With HSE06-D3(BJ)//r²SCAN+rVV10, we obtain for the etch step (*N)2(*NH)Si(NH2) + H2O(g) → (*N)2(*NH)Si(OH) + NH3(g) (H2O replacing NH2) on amorphous Si3N4 slab bearing 4.3 NH2 and 4.3 NH per square nanometer of surface (scission of the 1.71 Å bond at the Si with starting Si-N bonds of 1.71, 1.71, 1.81 and 1.85 Å, in-plane cell area 1.16 nm²) (remark: r2SCAN+rVV10 missed its lab check on barriers; its edge-sharing tetrahedra may be unusually reactive; one patch of a glass that a learned potential made; one site of one small amorphous model; other bonds change too; the surface is metastable, as it has a lower form) an activation energy E_a with respect to the adsorbed reactant state of 1.68 eV.
With r²SCAN+rVV10, we obtain for the reaction Hf-O + H2 → Hf-H + H-O of one molecule with one Hf-O bond in Hf2Si2O5N2 glass (at one 1.96 Å bond picked for a low transition state, with the attacked Hf bonded to 4 O and 2 N, and the leaving O to 1 Si and 1 Hf at an angle of 131° to the bond) (remark: not checked against measurements; a learned potential made the glass; the search is unsure in glasses with a metal) an E(pre-reaction complex) − E(empty glass) − E(free molecule) of 0.25 eV.
With a mean-field microkinetic model on optB88-vdW//rev-vdW-DF2 (worse than guessing on published processes), we obtain for thermal ALD of Rh on Rh(211) from Rh(MeCp)(chd), then H2 (doses: 10 Pa for 2 s then 100 Pa for 10 s, with 5 s purges, chd: 1,3-cyclohexadiene) (remark: this model missed its lab check; every site acts as a step edge in the model; the precursor already loosens a ligand as it lands; the model has no sink for the precursor's carbon, so any that stays limits growth; unlimited, CVD-like growth from an endless supply of gas, with solid C favoured) a net Rh gain per ALD cycle at a substrate temperature of 100 °C of 1400 atoms/nm², a net Rh gain per ALD cycle at a substrate temperature of 300 °C of 96 atoms/nm² and a net Rh gain per ALD cycle at a substrate temperature of 400 °C of 120 atoms/nm².
Calculations on an O vacancy near the interface of SiO2 on Si0.75Ge0.25(110) at the in-plane lattice constant of Si (at a depth of 2.6 Å in amorphous SiO2 from interface 2, 2-fold coordinated by Si) with hybrid DFT (HSE06) (remark: one site in one model; one charge is only metastable; its rebonding leaves an atom further out short of a bond; this method missed its lab check; includes rebonding) yield a configuration coordinate displacement ΔQ for the +2/0 transition of 16.4 amu^½ Å.
With DFT (r2SCAN), we obtain for Sr,Nb-codoped polar orthorhombic ZrO2 (Pca2₁) with 6.25% Sr and 12.5% Nb on the cation sites (zero external stress, random alloy modelled by one Zr26Nb4Sr2O64 SQS) (remark: not checked against measurements) a mean electronic dielectric constant of 5.11.
With r²SCAN+rVV10, we obtain for the band of the up-and-down vibration of H bonded to three Ru (one mode per cell) at the reacting site before the step C5H5* + H* → CpH (earlier: CpH dissociates at a bond to H) on Ru(0001) (clean) (A_cell = 1.0 nm²) (remark: such values missed their lab check in r2SCAN+rVV10) a harmonic frequency of 1163 1/cm and a harmonic wavenumber with deuterium substituted for hydrogen of 826 1/cm.
With r²SCAN+rVV10, we obtain for the reaction Hf(OiPr)3* + Cl* → Hf vacancy + HfCl(OiPr)3(g) at a top Hf atom (originally bonded to 4 O and 3 Cl) on Cl-terminated (-111) surface of monoclinic HfO2 with 9.2 Cl atoms per nm² (A = 1.31 nm² per surface cell) (remark: not checked against measurements; includes the strain of a crowded layer; may include a rearrangement of the surface) an E_des(etch product) of 2.55 eV.
With rev-vdW-DF2, we obtain for a bilayer of ZrSSe (S-Zr-Se from the bottom) on ZrS2 in AbC AcB stacking (site order bottom to top, uppercase = anion, coherently strained layers) (remark: not checked against measurements) a valence band edge E_v relative to the vacuum above the top surface of -5.947 eV and an E_CBM w.r.t. the vacuum above the top surface of -5.445 eV.
Calculations on the boron-scandium pair (BMg–ScMg) in MgO in Fm-3m (charge-state-specific ground-state geometry) with DFT (r2SCAN) (remark: not checked against measurements) yield a (2+/+) defect level above the top of the valence band of 4.39 eV, a shift per unit pressure of the (+2/+1) defect level measured from the valence band edge, E_T − E_V of -15 meV/GPa and a pressure derivative of the (+2/+1) level depth below the conduction-band minimum of 76 meV/GPa.
Calculations on an O atom (of a hydroxyl; neighbours Zn at 1.98 Å (which has 4 O), Zn at 2.12 Å (4 O), Zn at 2.25 Å (3 O); H at 0.994 Å; 0.99 Å from the defect) at interstitial H (charge -1; as a hydroxyl; nearest metals Zn at 2.5 Å, Zn at 2.5 Å, Zn at 2.8 Å, Zn at 2.9 Å and Ga at 3.0 Å) in amorphous GaZnO_x (Ga/Zn = 1/5) with DFT (r2SCAN) (remark: not checked against measurements; a learned potential made the glass; metals trap two of the electrons, and in HSE06 such forms are almost never as stable as charge +1; includes a lasting rearrangement of the glass; without the cell's charged background, about 0.2 eV higher per unit of positive charge; with the core hole its sign may differ) yield an O 1s binding energy shift in the initial-state approximation, relative to the O mean in the pristine film of 1.14 eV and an initial-state oxygen 1s core-electron binding energy minus that of the same atom without the defect of 1.55 eV.
With DFT (r2SCAN), we obtain for Zn2SnO4 (P4122) with Ce at 3.1×10²¹ cm⁻³ on 12.5% of Zn sites (periodic neutral doping, 4 O neighbour shell, cell fixed at the r2SCAN lattice of the undoped host, site symmetry 2) (remark: not checked against measurements) a ⟨d_NN⟩ around Ce of 2.190 Å, a distance from Ce to its closest neighboring atom of 2.171 Å, a longest Ce nearest-neighbor bond length of 2.209 Å, a Ce off-center displacement of 0.03 Å, a total magnetic moment per dopant of 1.03 Bohr magnetons and an average first-shell distance around the replaced atom in the undoped lattice of 1.994 Å.
With HSE06 on r²SCAN geometries, we obtain for a Zn atom (bonded to 5 O; 3.91 Å from the defect) at an O vacancy holding one H (charge -1; as H on metal; the missing O was bonded to 2 In, 1 Ga and 1 Zn; nearest metals Zn at 1.8 Å, Ga at 2.0 Å, In at 2.2 Å, In at 2.6 Å and In at 3.3 Å) in amorphous In-Ga-Zn-O (In:Ga:Zn = 3:2:1) (remark: such values missed their lab check; a learned potential made the glass; it may ionize in a larger cell; metals trap two of the electrons, and in HSE06 such forms are almost never as stable as charge +1; includes a lasting rearrangement of the glass) a nuclear quadrupole coupling constant C_Q of ⁶⁷Zn of -10.8 MHz.
Calculations on an O atom (bonded to 2 In and 2 Zn; 3.15 Å from the defect) at an O vacancy with one H 3.0 Å away (charge -1; as H on metal; the missing O was bonded to 1 In and 2 Zn; the metals nearest to the vacant site are In at 1.5 Å, Zn at 1.7 Å, Zn at 2.6 Å, Ga at 3.1 Å and Zn at 3.1 Å) in amorphous In-Ga-Zn-O (In:Ga:Zn = 1:1:4) with HSE06 on r²SCAN geometries (remark: such values missed their lab check; a learned potential made the glass; metals trap two of the electrons, and in HSE06 such forms are almost never as stable as charge +1) yield a ¹⁷O quadrupolar coupling constant C_Q of 2.95 MHz.
Calculations on the boron-titanium pair (BSi–TiHf) in hafnon (HfSiO4) (charge-state-specific ground-state geometry) with DD-r²SCAN (remark: the pair may not be bound; not checked against measurements) yield an Ω_rel for q = -3 with E_F at the valence-band maximum of 1.8 Å^3 and a relaxation volume in charge state -3 with the Fermi level at the conduction band minimum of -9.9 Å^3.
With ωB97M-V//ωB97X-D3(BJ), we obtain for the gas-phase ligand exchange WO(CH3)2F2 + Al(CH3)3 → WO(CH3)3F + Al(CH3)2F (remark: not checked against measurements) a ΔH of reaction at 298 K of -49.3 kJ/mol, a reaction Gibbs free energy (T = 100 °C, p = 1 bar) of -56.0 kJ/mol, a reaction Gibbs free energy (T = 200 °C, p = 1 bar) of -57.2 kJ/mol, a reaction Gibbs free energy (T = 300 °C, p = 1 bar) of -58.3 kJ/mol and a reaction Gibbs free energy (T = 400 °C, p = 1 bar) of -59.2 kJ/mol.
Calculations on the gas-phase dissociative electron attachment e⁻ + SeH(NiPr2) → Se(NiPr2)⁻ + H with B2GP-PLYP-D3(BJ)//ωB97X-D3(BJ) (remark: not checked against measurements) yield a minimum energy thermochemically required for the reaction at 0 K of 1.25 eV.
Calculations on Ni on Zr's site in monoclinic ZrO2 in P21/c (net spin 1 μB at charge -1 and 2 μB at charge -2) with hybrid DFT (HSE06) (remark: such values missed their lab check) yield a PL band width W(0 K) for electron capture by the -1 state of 0.63 eV.
Calculations on the reaction cyclo[C(CHC)CCHCHCH]* → cyclo[CCCHCHCH]* + CHC* on Al-terminated Ni2Al3(10-11) with harmonic transition-state theory on RPBE//rev-vdW-DF2 yield a log10 of the forward rate constant in s⁻¹ at 200 °C of -4.8, a log10 of the forward rate constant in s⁻¹ at 300 °C of -1.7, a log10 of the forward rate constant in s⁻¹ at 400 °C of 0.5 and a log10 of the backward rate constant in site⁻¹ s⁻¹ at 300 °C and unit coverages of -1.0.
With optB86b-vdW on r²SCAN geometries, we obtain for W dissolved in ZrSi2 in Cmcm (Δμ_i ≤ 0 and vacancy E_f ≥ 0 as the only bounds on the rich limits, no limits from other compounds) (remark: the same calculation in r2SCAN missed its lab check; this route is in doubt) an equilibrium activation energy for diffusion by the Zr vacancy mechanism, relative to its most stable site (Zr-rich limit) of 9.17 eV and an activation energy for Zr-vacancy-mediated diffusion at equilibrium under Si-rich conditions, referenced to the most stable site of 5.77 eV.
Calculations on the reaction Co(acac)3* → Co(CH3C(O)CHC(CH2)O)(acac)2* + H* on Co/Si-terminated CoSi(100) precovered with 5.1 Cl per nm² (1.56 nm² cell, acac: acetylacetonate) with RPBE//rev-vdW-DF2 (remark: it binds differently on the clean surface) yield a coverage-induced shift of the transition-state energy from its clean-surface value, both relative to the gas phase of 3.68 eV.
With r²SCAN+rVV10, we obtain for La,P-codoped polar orthorhombic HfO2 (Pca2₁) with 3.12% La and 3.12% P on the cation sites (zero external stress, random alloy modelled by one Hf30LaPO64 SQS) (remark: not checked against measurements) a calculated E_g (counting any defect levels) of 4.66 eV.
With r²SCAN on r²SCAN+rVV10 geometries, we obtain for a C atom (bonded to 2 H and 2 C; one of 3 alike) of intact adsorbed Y(EtCp)3 on α-cristobalite SiO2(101) with 4.9 single silanols per nm² (coverage 0.61 per nm²) a ground-state Bader charge of C of 0.09 e, a Bader charge of C with the core hole (hole charge included) of -1.07 e, an adsorbate Bader electron gain in the core-hole state (overstates charge transfer) of 0.06 and a range of initial-state C 1s core-level shifts among like atoms (max − min) of 0.14 eV.
Calculations on a shorted capacitor of wurtzite AlN (0001) between Al(111) electrodes (8 cation planes thick, fcc Al strained to fit the film, abrupt single-domain model, polarized from bottom to top, with one N vacancy in the layer of cation plane 4 from the bottom, one per 58 Å², neutral cell, planes counted from the interface that the polarization points away from) with r²SCAN+rVV10 (remark: not checked against measurements; an electrode reconstructed) yield an out-of-plane polar cation–anion displacement in cation layer 7 of 0.62 Å and an out-of-plane polar cation–anion displacement in cation layer 8 of 0.65 Å.
Calculations on gaseous [TaCl5]2 (name: tantalum pentachloride dimer) with binary-encounter-Bethe (BEB) theory on G0W0 levels//ωB97X-D3(BJ) (remark: not checked against measurements) yield a total ionization cross section at an incident electron energy of 12 eV of 0.397 Å², a total ionization cross section at an incident electron energy of 15 eV of 5.36 Å², a total ionization cross section at an incident electron energy of 20 eV of 16.2 Å², a total ionization cross section at an incident electron energy of 30 eV of 30.0 Å², a total ionization cross section at an incident electron energy of 50 eV of 40.5 Å² and a total ionization cross section at an incident electron energy of 70 eV of 42.2 Å².
With PBEsol ΔSCF on r²SCAN+rVV10 geometries, we obtain for a Ti atom (in Cl3Ti; bonded to 3 Cl, and to O of the surface) of the adsorbed product of the step O-H* + TiCl4 → O-TiCl3* + HCl on (OH + H)/Si0.5Ge0.5(100) (Si–OH and Ge–H on each dimer, alternate sides of the row) (surface coverage 0.82 nm⁻²) (remark: its lab check passed, but had no case like this; one random arrangement of the alloy; its calibration, in a metal, may not carry over; the product may have lower forms; less sure, as electrons probably drifted into a level that the hole pulls down; less sure for a transition metal in a compound) a Ti 2p3/2 BE (vs. E_vac of the adsorbate-free surface, one-point calibration to experiment) of 461.00 eV.
With r²SCAN + Kubo-Greenwood on PBEsol geometries, we obtain for random vacancies on the Al sublattice of Nb3Al in Pm-3n (25% of Al sites, equivalent to 6.2 per 100 total lattice sites, no thermal vibrations, isotropic average) (remark: the lattice partly rebuilt itself on relaxing; not fully relaxed) a ρ_res of 85.5 uOhm cm and a residual electrical resistivity normalized by defect concentration of 14 μΩ cm per % of sites.
Calculations on an O atom (bonded to 3 In and 1 Ga; 2.62 Å from the defect) at an O vacancy (charge +2; the missing O was bonded to 2 In and 1 Ga; nearest metals In at 2.2 Å, In at 2.2 Å, Ga at 2.9 Å, In at 3.1 Å and Ga at 3.2 Å) in amorphous InGaO_x (In/Ga = 2/1) with HSE06 on r²SCAN geometries (remark: such values missed their lab check; a learned potential made the glass) yield a ¹⁷O quadrupolar coupling constant C_Q of -2.85 MHz.
Calculations on the reaction Ge-O + NH3 → Ge-NH2 + H-O of one molecule with one Ge-O bond in GeO2 glass (scissile bond of 1.76 Å chosen to give a low-energy product, attacked Ge center 4-fold coordinated by O, departing O 2-fold by Ge with a bond angle of 142°) with r²SCAN+rVV10 (remark: barely checked against measurements; a learned potential made the glass; probably about 0.2 eV too low, to judge by coupled cluster on molecules) yield an E_TS (vs. free gas + empty glass) of -0.10 eV and an activation barrier ΔE‡ referenced to the molecule's most stable precursor state at the bond of 0.59 eV.
Calculations on the reaction ZnI* + Cl* → Zn vacancy + ZnClI(g) at a top Zn atom (originally bonded to 4 Cl) on δ-ZnCl2(100) (1.82 nm² cell) with HSE06-D3(BJ)//r²SCAN+rVV10 (remark: not checked against measurements) yield an E_des(etch product) of 2.69 eV.
Calculations on the gas-phase dissociation PH(NEt2)2 → P(NEt2)2 + H with B2GP-PLYP-D3(BJ)//ωB97X-D3(BJ) (remark: not checked against measurements) yield a bond strength (BDE, 0 K) of 3.10 eV.
Calculations on the reaction Sc(MeCp)3* → Sc(cyclo[C(CH2)CHCHCHCH])(MeCp)2* + H* on Sc/Si-terminated ScSi(010) (axes c < a < b) with harmonic transition-state theory on optB88-vdW//rev-vdW-DF2 (remark: the same calculation in rev-vdW-DF2 missed its lab check on barriers; an adsorbed state has a lower form, perhaps behind a barrier) yield a log10 of the forward rate constant in s⁻¹ at 200 °C of 4.4, a log10 of the forward rate constant in s⁻¹ at 300 °C of 5.9 and a log10 of the forward rate constant in s⁻¹ at 400 °C of 6.9.
With HSE06 on r²SCAN geometries, we obtain for a Ga atom (bonded to 4 O; 3.64 Å from the defect) at an O vacancy holding two H (charge 0; as one H on metal and a hydroxyl; the missing O was bonded to 3 In; nearest metals In at 2.0 Å, In at 2.2 Å, In at 2.3 Å, Zn at 3.0 Å and In at 3.2 Å) in InGaZnO4 in the amorphous phase (remark: such values missed their lab check; a learned potential made the glass; includes a lasting rearrangement of the glass) a gallium-71 quadrupolar coupling C_Q of 25.0 MHz.